Compound & Case & Theory & Remark & Average ICOHP of the I-Ge bonds for added I coordinated to 1 Ge [eV] & ICOBI bond index of the I–Ge bonds, averaged over added I with Ge coordination number 1 \\
\hline
mixed H/I-terminated Ge(111), made from the one-H-per-top-Ge-atom surface by replacing 0.8 H per nm² with I & simulation cell with a 1.25 nm² cross-section parallel to the surface & r2SCAN+rVV10 & from a provisional projection & -4.68 & 0.89 \\